With SevenNet-l3i5 (machine-learned potential), we obtain for SrCuBr$_4$ (strontium copper bromide) in I4/mcm, #140 a volume of 30.3 Å³/atom.